First-principles data

oxygen vacancy in amorphous In–Zn–O (In:Zn = 2:1), structure 5, 168 atoms per cell, EF = EC, μ = ½E(O₂) / HISS (remark: a learned potential made the glass; not checked against measurements) / min. E_f over sites (charge state 0) 2.61 eV
interstitial H in amorphous In-Zn oxide (In:Zn = 1:1), 162-atom sample no. 7, Fermi level at the conduction band minimum, against ½H2 / HSE06 (relaxed in HSE06) (remark: a learned potential made the glass; not checked against measurements; includes a lasting rearrangement of the glass) / formation energy of a hydroxyl with two nearby trapped electrons at the most stable site in charge state -1 0.44 eV
oxygen vacancy in low-density amorphous InGaZnO₄ (5.53 g/cm³), structure 1, 168 atoms per cell, EF = EC, μ = ½E(O₂) / HSE06 (remark: a learned potential made the glass; not checked against measurements) / min. E_f over sites (charge state +2) 2.44 eV / min. E_f over sites (charge state 0) 2.55 eV
an O vacancy in amorphous In-Zn oxide (In:Zn = 5:1), 174-atom sample no. 5, Fermi level at the conduction band minimum, against ½O2 / HISS (remark: a learned potential made the glass; not checked against measurements) / min. E_f over sites (charge state 0) 2.67 eV
oxygen vacancy in amorphous In–Ga–O (In:Ga = 2:1), structure 6, 180 atoms per cell, EF = EC, μ = ½E(O₂) / HISS (remark: a learned potential made the glass; not checked against measurements) / min. E_f over sites (charge state 0) 2.75 eV
H interstitial in amorphous In-Ga-Zn-O (In:Ga:Zn = 2:3:1), structure 6, 174 atoms per cell, EF = EC, μ = ½E(H₂) / DD-PBE0 (remark: a learned potential made the glass; not checked against measurements) / min. E_f over sites (charge state +1) -0.49 eV / E_form at the most stable site (q = -1, hydride only for q = -1) -0.13 eV
H interstitial in amorphous In-Ga-Zn-O (In:Ga:Zn = 10:1:1), structure 6, 177 atoms per cell, EF = EC, μ = ½E(H₂) / HSE06 (relaxed in HSE06) (remark: a learned potential made the glass; not checked against measurements; includes a lasting rearrangement of the glass) / formation energy of a hydroxyl with two nearby trapped electrons at the most stable site in charge state -1 1.21 eV
interstitial H in amorphous In-Ga-Zn oxide (In:Ga:Zn = 2:1:2), 161-atom sample no. 1, Fermi level at the conduction band minimum, against ½H2 / HSE06 (relaxed in HSE06) (remark: a learned potential made the glass; not checked against measurements) / min. E_f over sites (charge state +1) -1.03 eV / E_form at the most stable site (q = -1, hydride only for q = -1) 1.05 eV
an O vacancy in amorphous In-Ga oxide (In:Ga = 3:1), mean over samples, Fermi level at the conduction band minimum, against ½O2 / HSE06 (remark: a learned potential made the glass; not checked against measurements) / min. E_f over sites (charge state +2) 1.28 eV / min. E_f over sites (charge state 0) 2.29 eV
an O vacancy in amorphous Ga-Zn oxide (Ga:Zn = 1:1), 162-atom sample no. 1, Fermi level at the conduction band minimum, against ½O2 / HISS (remark: a learned potential made the glass; not checked against measurements) / min. E_f over sites (charge state +2) 3.72 eV / min. E_f over sites (charge state 0) 3.28 eV
interstitial H in amorphous In-Ga-O with an In/Ga atomic ratio of 1/1, structure 4, 180 atoms per cell, EF = EC, μ = ½E(H₂) / DD-PBE0 (remark: a learned potential made the glass; not checked against measurements; includes a lasting rearrangement of the glass) / formation energy of a hydroxyl with two nearby trapped electrons at the most stable site in charge state -1 -0.99 eV
interstitial H in amorphous In-Ga-Zn oxide (In:Ga:Zn = 4:1:1), 174-atom sample no. 4, Fermi level at the conduction band minimum, against ½H2 / HSE06 (remark: a learned potential made the glass; not checked against measurements) / min. E_f over sites (charge state +1) -1.57 eV / E_form at the most stable site (q = -1, hydride only for q = -1) 0.74 eV
oxygen vacancy in amorphous In–Ga–Zn–O (In:Ga:Zn = 2:1:1), structure 5, 171 atoms per cell, EF = EC, μ = ½E(O₂) / r2SCAN (remark: a learned potential made the glass; not checked against measurements; corrected for the glass's own relaxation) / min. E_f over sites (charge state +2) 1.74 eV
H interstitial in amorphous In-Ga-Zn-O (In:Ga:Zn = 1:1:2), structure 8, 162 atoms per cell, EF = EC, μ = ½E(H₂) / HISS (remark: a learned potential made the glass; not checked against measurements; includes a lasting rearrangement of the glass) / formation energy of a hydroxyl with two nearby trapped electrons at the most stable site in charge state -1 -0.35 eV
interstitial H in amorphous Ga-Zn-O with an Ga/Zn atomic ratio of 2/1, structure 1, 168 atoms per cell, EF = EC, μ = ½E(H₂) / HSE06 (remark: a learned potential made the glass; not checked against measurements) / min. E_f over sites (charge state +1) -0.22 eV / E_form at the most stable site (q = -1, hydride only for q = -1) -0.03 eV
hydrogen interstitial in a-In₂O₃, structure 1, 180 atoms per cell, EF = EC, μ = ½E(H₂) / HISS (remark: a learned potential made the glass; not checked against measurements) / min. E_f over sites (charge state +1) -1.12 eV / E_form at the most stable site (q = -1, hydride only for q = -1) 0.94 eV